Interstitial C (C_i) in InP (defect charge of +2) was studied in r²SCAN + T-matrix (remark: not checked against measurements; the defect's scattering is probably a little low; a charged defect's resonance can depend on the cell's size), where its minimum resonant phonon-scattering frequency, sharp or broad, from the phase shifts δ(ω) equals 1.2 THz.